Calculated properties

When Ga4SbP3 (P-43m) is calculated with PBE, the highest zone-center phonon frequency of the computed cell is 323.9 cm-1.
When cubic rubidium hexaiodostannate (Rb₂SnI₆) (Fm3̄m, cubic) is calculated with PBEsol, the highest zone-center phonon frequency of the computed cell is 161.1 cm-1.
When orthorhombic Rb₂KAsCl₃F₃ (Fmm2, orthorhombic) is calculated with SevenNet-l3i5+D3(BJ) (machine-learned potential), the highest zone-center phonon frequency of the computed cell is 423.6 cm-1.
We ran PET-OMat-S+D3(BJ) (machine-learned potential) on monoclinic GeHfSn₄N₈ (Pm, monoclinic) and found that its highest zone-center phonon frequency of the computed cell is 812.4 cm-1.